Simulation summary

When monoclinic ThRb2I4Cl2 [C2/m] is calculated with r2SCAN+rVV10, the minimum thorium–chlorine bond distance d$_{min}$ is 2.63 Å, the minimum thorium–iodine bond distance d$_{min}$ is 3.09 Å and the minimum rubidium–chlorine bond distance d$_{min}$ is 3.35 Å.
When K$_3$Sr$_2$PuO$_6$ [C2/m] is calculated with r2SCAN+U, the minimum plutonium–oxygen bond distance d$_{min}$ is 2.17 Å, the minimum strontium–oxygen bond distance d$_{min}$ is 2.53 Å and the minimum potassium–oxygen bond distance d$_{min}$ is 2.73 Å.
When SrMnNpO$_5$ [P-1] is calculated with r2SCAN+U, the minimum manganese–oxygen bond distance d$_{min}$ is 1.99 Å, the minimum neptunium–oxygen bond distance d$_{min}$ is 2.00 Å and the minimum strontium–oxygen bond distance d$_{min}$ is 2.51 Å.
When Pd$_3$Cu$_2$B [Cmmm] is calculated with r2SCAN meta-GGA, the minimum palladium–boron bond distance d$_{min}$ is 2.11 Å and the first-neighbor distance r(Cu–Cu) is 2.48 Å.
We ran r2SCAN+rVV10 on C$_{16}$H$_{10}$F$_8$I$_2$O$_3$S [P-1] and found that its minimum hydrogen–oxygen bond distance d$_{min}$ is 1.00 Å, its minimum carbon–hydrogen bond distance d$_{min}$ is 1.09 Å, its minimum carbon–fluorine bond distance d$_{min}$ is 1.33 Å, its minimum carbon–oxygen bond distance d$_{min}$ is 1.34 Å, its first-neighbor distance r(C–C) is 1.38 Å and its minimum oxygen–sulfur bond distance d$_{min}$ is 1.54 Å.
We ran r2SCAN+rVV10 on ordered W$_{0.75}$Mo$_{0.25}$Te$_{0.5}$Se$_{1.5}$ [P3m1] and found that its minimum molybdenum–selenium bond distance d$_{min}$ is 2.54 Å, its minimum tungsten–selenium bond distance d$_{min}$ is 2.54 Å and its minimum tungsten–tellurium bond distance d$_{min}$ is 2.70 Å.
When Fe$_{15}$Ge [Cmmm] is calculated with r2SCAN meta-GGA, the first-neighbor distance r(Fe–Fe) is 2.45 Å and the minimum iron–germanium bond distance d$_{min}$ is 2.49 Å.
We ran r2SCAN+rVV10 on RbHg$_2$InBr$_8$ [P-1] and found that its minimum mercury–bromine bond distance d$_{min}$ is 2.55 Å, its minimum indium–bromine bond distance d$_{min}$ is 2.61 Å and its minimum rubidium–bromine bond distance d$_{min}$ is 3.38 Å.